Calculated properties

crystal; system; theory; remark; transition-state level, with the zero of energy at the separated reactants [eV]; barrier height measured from the adsorbed state [eV]; ΔE_rxn (separated reactants → adsorbed products) [eV]; reaction energy including product desorption, relative to the separated reactants [eV]
amorphous SiO2 with 4.1 OH per nm²; "reaction [C5H9O2]* + HfCl4 → Cl* + [C5H9O2]HfCl3 at a full inhibitor layer of pivalic acid (bound by tBuCOOH + OH* → C5H9O2* + H2O; 2.8 per nm²), less one molecule per cell,, 1.45 nm² cell"; ωB97M-V//r2SCAN+rVV10; "not checked against measurements; one patch of a glass that a learned potential made; the slab has a lower form"; 0.25; 1.53; -0.55; 0.21